DFT results

Ag$_{4}$S$_{3}$ (R$\bar{3}$m) by PET-OMat-S (machine-learned potential) -> volume 19.1 A^3/atom
TlInP$_{2}$ (R3m) by LDA -> volume 26.0 A^3/atom